First-principles data

Calculations on zincblende SiGe (at 2 gigapascals) with GFN1-xTB (tight binding) (remark: doubtful: the gap is so narrow that the bands may be inverted) yield an effective mass of electrons of 0.30 m_0.
With DFT-PBE, we obtain for hexagonal close-packed yttrium a density of states N(E) averaged over approximately EF ± 0.2 eV of 1.994 states/eV per atom and a Fermi-surface average of vF of 2.674 10⁵ m/s.